Relaxed structures from a DFT study of Al on Si's site next to Hf on Si's site in SiO2 (P3221)

They can include metastable forms, forms that only their symmetry keeps from distorting, and reference structures, such as a clean host or a free molecule. Many lattices were held, and may come from another functional. Learned potentials proposed many of the starting structures, and made any amorphous part.

A supercell with the defect (1 Al, 1 Hf, 48 O and 22 Si atoms, net moment 1 μB), relaxed in r2SCAN:
72
Lattice="0 -8.5203 -5.416 0 8.5203 -5.416 9.8384 0 -5.416" pbc="T T T"
O 8.199 0.633 -13.745
O 6.293 -1.113 -13.328
O 8.806 3.107 -13.215
Si 9.714 -4.275 -12.588
Si 7.224 0.007 -12.627
Si 9.743 4.275 -12.631
O 8.752 -3.12 -12.011
O 6.286 1.139 -11.954
O 8.804 5.416 -11.977
O 5.693 3.665 -11.545
O 8.108 -0.651 -11.444
O 3.132 -0.575 -11.398
Si 3.691 -1.999 -10.89
Si 6.258 2.321 -10.854
Si 8.646 -2.034 -10.821
Si 8.735 6.437 -10.722
O 5.215 -1.849 -10.383
O 7.735 2.642 -10.286
O 7.832 -5.991 -10.189
O 2.82 2.483 -10.243
O 7.63 -2.584 -9.679
O 2.834 -2.544 -9.63
O 5.304 1.87 -9.614
O 7.695 5.893 -9.606
O 0.411 1.725 -9.547
O 5.232 -6.699 -9.391
Si 6.102 -2.444 -9.171
Si 8.715 2.085 -9.122
Si 6.223 6.273 -9.059
Si 8.75 -6.516 -8.991
Si 3.8 2.047 -9.032
Si 1.392 -2.311 -8.948
O 5.552 -3.859 -8.583
O 8.094 0.724 -8.541
O 5.539 4.941 -8.486
O 3.322 0.632 -8.418
O 0.914 -3.681 -8.258
O 6.003 -1.426 -7.928
O 8.792 3.145 -7.904
O 3.78 3.151 -7.855
O 1.454 -1.137 -7.843
O 3.665 -5.441 -7.745
Si 4.694 -4.289 -7.261
Si 4.65 4.377 -7.256
Si 2.377 0.04 -7.248
Hf 6.984 0.018 -7.14
O 3.608 5.503 -6.727
O 1.282 -7.365 -6.564
O 3.842 -3.082 -6.616
O 1.436 1.188 -6.625
O 5.759 1.373 -6.379
O 3.315 -0.557 -6.075
O 0.882 3.703 -6.058
O 0.735 -4.892 -5.954
O 5.615 4.005 -6.037
O 8.201 -0.658 -5.818
Si 1.369 2.294 -5.453
Si 1.312 -6.275 -5.364
Si 3.799 -1.958 -5.449
Al 6.179 2.628 -5.2
O 5.297 -1.703 -4.87
O 0.261 -1.774 -4.757
O 2.82 2.489 -4.774
O 0.361 6.639 -4.687
O 2.776 -2.416 -4.28
O 0.342 1.803 -4.309
Si 1.305 -2.253 -3.62
Si 3.689 1.976 -3.516
O 0.817 -3.658 -2.999
O 3.141 0.578 -2.951
O 1.302 -1.165 -2.42
Si 2.209 -0.007 -1.767

A supercell with the defect (1 Al, 1 Hf, 48 O and 22 Si atoms, net moment 1 μB), relaxed in HSE06:
72
Lattice="0 -8.5203 -5.416 0 8.5203 -5.416 9.8384 0 -5.416" pbc="T T T"
O 8.205 0.649 -13.724
O 6.319 -1.116 -13.333
O 8.802 3.135 -13.258
Si 9.724 -4.273 -12.592
Si 7.235 0.003 -12.619
Si 9.751 4.271 -12.642
O 8.77 -3.118 -12.012
O 8.821 5.412 -11.981
O 6.287 1.113 -11.935
O 5.689 3.639 -11.564
O 8.121 -0.659 -11.444
O 3.137 -0.58 -11.398
Si 3.693 -2 -10.888
Si 6.245 2.308 -10.856
Si 8.652 -2.041 -10.823
Si 8.737 6.423 -10.727
O 5.206 -1.844 -10.362
O 7.714 2.636 -10.28
O 7.819 -6.033 -10.21
O 2.804 2.491 -10.233
O 7.626 -2.6 -9.699
O 2.824 -2.547 -9.642
O 0.4 1.719 -9.555
O 5.287 1.87 -9.62
O 7.684 5.884 -9.627
O 5.214 -6.697 -9.403
Si 6.111 -2.446 -9.172
Si 8.701 2.095 -9.123
Si 6.226 6.28 -9.064
Si 8.743 -6.517 -9.002
Si 3.79 2.058 -9.033
Si 1.394 -2.311 -8.948
O 5.558 -3.854 -8.582
O 8.07 0.756 -8.503
O 5.536 4.956 -8.493
O 3.316 0.65 -8.41
O 0.93 -3.675 -8.246
O 6.056 -1.424 -7.931
O 1.464 -1.135 -7.852
O 3.794 3.162 -7.861
O 8.799 3.167 -7.924
O 3.642 -5.418 -7.755
Si 4.691 -4.297 -7.268
Si 4.663 4.385 -7.259
Si 2.379 0.038 -7.249
Hf 6.994 0.014 -7.121
O 3.624 5.505 -6.722
O 1.286 -7.377 -6.553
O 3.872 -3.079 -6.609
O 1.432 1.165 -6.61
O 5.714 1.39 -6.37
O 3.331 -0.562 -6.094
O 0.865 3.671 -6.07
O 5.637 4.003 -6.058
O 0.724 -4.908 -5.96
O 8.208 -0.672 -5.826
Si 3.808 -1.955 -5.451
Si 1.306 -6.282 -5.364
Si 1.354 2.274 -5.446
Al 6.16 2.663 -5.155
O 5.297 -1.681 -4.864
O 2.79 2.48 -4.757
O 0.255 -1.78 -4.739
O 0.349 6.631 -4.673
O 2.775 -2.408 -4.295
O 0.312 1.783 -4.319
Si 1.315 -2.249 -3.618
Si 3.692 1.987 -3.514
O 0.843 -3.651 -2.985
O 3.152 0.592 -2.933
O 1.321 -1.156 -2.428
Si 2.222 -0.004 -1.764

A supercell with the defect (1 Al, 1 Hf, 48 O and 22 Si atoms, net moment 1 μB), relaxed in PBEsol:
72
Lattice="0 -8.5203 -5.416 0 8.5203 -5.416 9.8384 0 -5.416" pbc="T T T"
O 8.195 0.612 -13.765
O 6.263 -1.118 -13.311
O 8.793 3.089 -13.176
Si 9.699 -4.282 -12.586
Si 7.212 0.01 -12.63
Si 9.735 4.281 -12.623
O 8.722 -3.123 -12.019
O 6.277 1.159 -11.968
O 8.788 5.434 -11.982
O 5.692 3.694 -11.524
O 3.129 -0.559 -11.394
O 8.102 -0.637 -11.436
Si 3.687 -1.993 -10.888
Si 6.268 2.337 -10.851
Si 8.64 -2.032 -10.82
Si 8.733 6.462 -10.72
O 5.227 -1.839 -10.406
O 2.836 2.486 -10.251
O 7.758 2.664 -10.295
O 7.839 -5.951 -10.179
O 7.638 -2.588 -9.656
O 2.845 -2.545 -9.612
O 5.325 1.863 -9.602
O 7.716 5.895 -9.581
O 0.419 1.723 -9.535
O 5.251 -6.719 -9.363
Si 6.092 -2.449 -9.172
Si 8.732 2.073 -9.129
Si 8.749 -6.516 -8.981
Si 3.81 2.033 -9.028
Si 6.227 6.264 -9.049
Si 1.387 -2.308 -8.944
O 5.54 -3.875 -8.593
O 8.13 0.675 -8.602
O 5.555 4.913 -8.474
O 3.327 0.601 -8.436
O 0.89 -3.696 -8.283
O 5.968 -1.429 -7.923
O 8.778 3.107 -7.874
O 1.436 -1.148 -7.811
O 3.761 3.136 -7.84
O 3.648 -5.455 -7.719
Si 4.682 -4.287 -7.256
Si 2.377 0.04 -7.243
Hf 7.001 0.016 -7.189
Si 4.641 4.365 -7.244
O 3.588 5.501 -6.73
O 1.261 -7.354 -6.574
O 3.812 -3.072 -6.631
O 1.436 1.213 -6.644
O 5.837 1.392 -6.468
O 3.317 -0.534 -6.05
O 0.897 3.739 -6.046
O 5.595 4.009 -5.996
O 0.743 -4.867 -5.942
O 8.189 -0.63 -5.816
Si 1.392 2.316 -5.457
Si 1.316 -6.266 -5.363
Si 3.797 -1.956 -5.445
Al 6.173 2.579 -5.216
O 5.306 -1.72 -4.874
O 0.272 -1.762 -4.777
O 2.858 2.513 -4.791
O 0.376 6.674 -4.701
O 2.784 -2.429 -4.262
O 0.379 1.815 -4.296
Si 1.298 -2.258 -3.622
Si 3.701 1.973 -3.513
O 0.797 -3.676 -3.021
O 3.121 0.564 -2.977
O 1.276 -1.177 -2.405
Si 2.195 -0.005 -1.772

A supercell with the defect (1 Al, 1 Hf, 48 O and 22 Si atoms, net moment 1 μB), relaxed in RPBE:
72
Lattice="0 -8.5203 -5.416 0 8.5203 -5.416 9.8384 0 -5.416" pbc="T T T"
O 8.187 0.598 -13.779
O 6.244 -1.129 -13.296
O 8.766 3.085 -13.175
Si 9.688 -4.284 -12.587
Si 7.202 0.01 -12.63
Si 9.714 4.283 -12.63
O 8.714 -3.11 -12.028
O 6.255 1.162 -11.972
O 8.759 5.447 -11.999
O 5.69 3.704 -11.504
O 8.107 -0.615 -11.428
O 3.143 -0.54 -11.387
Si 3.702 -1.981 -10.881
Si 8.651 -2.016 -10.821
Si 6.267 2.334 -10.842
Si 8.738 6.471 -10.724
O 5.247 -1.821 -10.395
O 2.849 2.493 -10.264
O 7.767 2.662 -10.297
O 7.855 -5.958 -10.205
O 7.664 -2.583 -9.639
O 2.861 -2.546 -9.6
O 5.334 1.846 -9.58
O 7.728 5.897 -9.573
O 0.432 1.718 -9.523
O 5.261 -6.74 -9.368
Si 6.11 -2.448 -9.159
Si 8.737 2.067 -9.123
Si 6.227 6.262 -9.052
Si 8.748 -6.522 -8.987
Si 3.804 2.027 -9.025
Si 1.386 -2.318 -8.948
O 5.56 -3.887 -8.59
O 8.154 0.648 -8.618
O 5.553 4.896 -8.501
O 3.309 0.59 -8.438
O 0.879 -3.718 -8.304
O 5.971 -1.437 -7.9
O 8.747 3.096 -7.852
O 1.406 -1.16 -7.803
O 3.741 3.136 -7.833
O 3.648 -5.463 -7.723
Si 4.683 -4.29 -7.253
Si 4.641 4.368 -7.253
Si 2.351 0.035 -7.239
Hf 7.01 0.025 -7.184
O 3.595 5.513 -6.73
O 1.247 -7.351 -6.581
O 3.798 -3.073 -6.636
O 1.403 1.212 -6.644
O 5.804 1.398 -6.47
O 3.296 -0.529 -6.037
O 0.886 3.754 -6.044
O 5.617 4.018 -6.014
O 0.746 -4.853 -5.937
O 8.207 -0.603 -5.796
Si 1.391 2.327 -5.457
Si 1.317 -6.262 -5.363
Si 3.795 -1.956 -5.443
Al 6.182 2.588 -5.216
O 5.313 -1.703 -4.884
O 0.295 -1.739 -4.794
O 2.874 2.523 -4.812
O 0.396 6.673 -4.726
O 0.401 1.828 -4.269
O 2.798 -2.446 -4.246
Si 1.3 -2.261 -3.622
Si 3.704 1.964 -3.524
O 0.782 -3.686 -3.037
O 3.118 0.55 -2.992
O 1.266 -1.186 -2.391
Si 2.193 -0.005 -1.771
